| compound | space group | system | functional | remark | static dielectric constant |
|---|---|---|---|---|---|
| MgGeNP | P3m1 | +2% [11-20] uniaxial strain, lateral dimensions fixed | PBEsol | - | 11.4 |
| ordered In0.5Al0.5N | P3m1 | -1.5% [0001] uniaxial strain | PBEsol | doubtful | 10.7 |